First-principles data

transition-state theory on ωB97M-V//r²SCAN+rVV10 run on hydroxylated α-Al₂O₃(0001) with 15.3 bridging OH/nm², reaction O-H* + O-AlBr2* → (O)2AlBr* + HBr (later ligand exchange; following O-H* + AlBr3 → O-AlBr2* + HBr; the grafted Al is bonded to one O and two OH of the surface), 1.37 nm² supercell (remark: r2SCAN+rVV10 missed its lab check on barriers; the products lie above the transition state) finished: log10 of the rate constant in s⁻¹ at 100 °C = 7.8, log10 of the rate constant in s⁻¹ at 200 °C = 8.8, log10 of the rate constant in s⁻¹ at 300 °C = 9.5, log10 of the rate constant in s⁻¹ at 400 °C = 10.0
harmonic transition-state theory on RPBE//rev-vdW-DF2 run on the reaction cyclo[CH(SiH)CHCHCHCH]* → (Cp)* + SiH* on Co/Si-terminated CoSi2(110) finished: 200 °C forward rate constant, log10(k/s⁻¹) = 9.6, 300 °C forward rate constant, log10(k/s⁻¹) = 10.4, 400 °C forward rate constant, log10(k/s⁻¹) = 11.0, log10(k_rev/s⁻¹) at 300 °C, per site at unit coverages = 4.5
DD-RSH-CAM run on ordered Ga₀.₇₅Al₀.₂₅P (P4̄3m), Au_Ga, chemically ordered alloy finished: most positive stable charge state = 1 e, lowest stable defect charge state = -2 e
r²SCAN-D4//ωB97X-D3(BJ) run on the gas-phase dissociative ionization e⁻ + CoEt(CO)4 → Co(CO)4 + C2H5⁺ + 2 e⁻ (remark: not checked against measurements; the double hybrid and the other functionals disagree) finished: minimum energy thermochemically required for the reaction at 0 K = 9.84 eV
LAK on r²SCAN geometries run on amorphous In-Ga-Zn-O (In:Ga:Zn = 1:2:1), Ga atom (neighbours O at 1.94, 1.94, 2.00 and 2.09 Å; nearest metal Zn at 2.90 Å; 1.97 Å from the defect) with the most spin in its sphere at an O vacancy with two H 2.4 and 2.7 Å away (charge +1; as H2; the missing O was bonded to 1 In, 1 Ga and 1 Zn; the metals nearest to the vacant site are Ga at 2.0 Å, Zn at 2.0 Å, In at 2.9 Å, Ga at 3.1 Å and Ga at 3.2 Å) (remark: a learned potential made the glass; this form is never the stable one in HSE06) finished: l = 0 component of the spin population in the atom's PAW augmentation sphere = 0.107 electrons, p spin population ρ_p inside the atom's PAW sphere = 0.104 electrons, net spin of d character in the atom's projector augmented-wave sphere = 0.006 electrons
r²SCAN molecular dynamics run on aminated monoclinic HfO2(001), with 3.8 bridging NH2 and 3.8 bridging OH per nm², recoil ejection of Hf(NH2) from the surface, kick along the outward normal to the group Hf(NH2) as a whole with ligands that it shared with its neighbours, which has 5 Hf-O and 1 N-Hf bonds to the surface and whose Hf lies 2.15 Å below the highest atom, 1.06 nm² cell at 0 K, one trajectory after a recoil of 14.65 eV (remark: may be off, as the trajectory didn't conserve energy well) finished: HfO(NH₂)(OH) exit angle relative to the normal as it clears the surface = 21 °, lateral kinetic energy of HfO(NH₂)(OH) as it clears the surface = 0.12 eV, kinetic part of the HfO(NH₂)(OH) rovibrational energy at escape = 0.94 eV, kinetic energy of the substrate when the HfO(NH₂)(OH) group clears the surface = 2.90 eV, maximum slab-atom displacement d_max as the HfO(NH₂)(OH) clears the surface = 1.35 Å
TASK run on In on Hf's site near the interface of amorphous HfO2 on amorphous InGaZnO4, 1.5 Å into the amorphous HfO2 from interface 1, at a site bonded to 6 O (remark: one site in one model; includes a wider rearrangement of the stack; involves a charge at which the stack's own anions bond to each other; not converged with the cell's size; the same calculation in HSE06 missed its lab check) finished: U_eff (q = 0) = -1.33 eV
HSE06 run on amorphous SiO₂/amorphous InGaZnO₄ heterostructure, In atom (bonded to 4 O at 2.12 to 2.18 Å and 1 N at 2.14 Å; bonded to the added N; 0.9 Å into the amorphous InGaZnO4 from the interface) at an O vacancy with added NH (charge 0; 1.6 Å into the amorphous InGaZnO4 from the interface) in a stack (remark: one small model of the interface) finished: IAO atomic charge of indium in the electronic ground state = 1.21 e
HSE06 run on ordered Hf₀.₅Zr₀.₅O₂ (Pc), Y_Hf-La_Zr complex, polar orthorhombic phase, Hf and Zr in alternate (001) planes, charge -1, spin 1/2, about C1 symmetry, nucleus: Hf with 7 O at 2.02 to 2.27 Å, 4.01 Å from the atom with the most spin (remark: this charge is never the stable one) finished: net unpaired spin inside the atomic Voronoi polyhedron = 0.007 electrons, p contribution to the site's PAW-sphere spin magnetisation = 0.002 electrons, d contribution to the site's PAW-sphere spin magnetisation = 0.003 electrons
LAK with a full core hole on r²SCAN geometries run on amorphous oxide of In and Zn in the atomic ratio 1:2, O atom (neighbours Zn at 2.02 Å (which has 5 O), Zn at 2.13 Å (5 O), In at 2.17 Å (5 O), In at 2.19 Å (5 O); 2.45 Å from the defect) at an O vacancy (charge 0; the missing O was bonded to 2 In and 3 Zn; nearest metals Zn at 2.0 Å, In at 2.0 Å, Zn at 2.1 Å, In at 2.2 Å and Zn at 2.5 Å), smeared by 1 eV, energy axis anchored to the peak position measured for ZnO (remark: not checked against measurements; a learned potential made the glass; it may ionize in a larger cell) finished: σ_peak (O K-edge absorption, 1st of 2 peaks) = 1.00 Mb, absolute height of the 2nd of 2 peaks in the oxygen K-edge absorption spectrum = 0.69 Mb
HSE06 on r²SCAN geometries run on amorphous oxide of Ga and Zn in the atomic ratio 1:2, O atom (bonded to 2 Ga and 1 Zn; 2.98 Å from the defect) at an O vacancy with one H 4.0 Å away (charge -1; as H on metal; the missing O was bonded to 1 Ga and 2 Zn; the metals nearest to the vacant site are Zn at 1.4 Å, Zn at 1.7 Å, Ga at 2.1 Å, Ga at 3.1 Å and Zn at 3.2 Å) (remark: such values missed their lab check; a learned potential made the glass; metals trap two of the electrons, and in HSE06 such forms are almost never as stable as charge +1) finished: NQCC C_Q for ¹⁷O = 5.10 MHz
rev-vdW-DF2 run on the reaction H2O* → OH* + H* on Ru(0001) precovered with 2.9 tmm per nm², 1.02 nm² cell, tmm: trimethylenemethane finished: transition-state O–H bond length for the bond being broken = 1.40 Å, ν_imag of the transition state (magnitude, slab frozen) = 1078 cm^-1, net adsorbate charge at the transition state from Bader analysis = -0.37 e, zero-point energy contribution to the forward activation barrier = -0.14 eV
r²SCAN run on amorphous In-Ga-Zn oxide (In:Ga:Zn = 10:1:1), O atom (bonded to 2 In, 1 Ga and 1 Zn; 3.24 Å from the defect) at interstitial H (charge -1; as a hydroxyl; nearest metals In at 2.5 Å, In at 2.6 Å, In at 2.7 Å, In at 2.7 Å and In at 3.0 Å) (remark: not checked against measurements; a learned potential made the glass; it may ionize in a larger cell; metals trap two of the electrons, and in HSE06 such forms are almost never as stable as charge +1; includes a lasting rearrangement of the glass; without the cell's charged background, about 0.2 eV higher per unit of positive charge; with the core hole its sign may differ) finished: initial-state oxygen 1s core-electron binding energy minus its mean value in the film without defects = 0.53 eV, initial-state O 1s core-level shift (CLS) from the same atom's binding energy in the pristine structure = -0.06 eV
r²SCAN run on ScAl₂ (Fd3̄m), unsupported 1.53-nm-thick nanosheet with (111) faces, made, slab of 13 atomic layers cleaved to leave Al 1.64 Å above the underlying Sc plane on each face finished: DOS at E_F = 0.440 states/(eV atom)
optB88-vdW//rev-vdW-DF2 run on the reaction Ru(tmm)(CO)3* → Ru(CH2C(CH)CH2)(CO)3* + H* on Al-terminated RuAl(100) precovered with 16.1 H per nm², 1.61 nm² cell, tmm: trimethylenemethane (remark: the same calculation in rev-vdW-DF2 missed its lab check on clean surfaces' barriers; any barrier to entering the layer is left out) finished: E_TS relative to the gas-phase reactant = -0.99 eV
r²SCAN run on InP (P63mc), wurtzite structure, in tension along [10-10], other stresses relaxed finished: shortest interatomic distance d(In–P) at the highest stress for pairs that were neighbours before straining = 2.56 Å, length of the longest original In–P bond at the stress maximum = 2.88 Å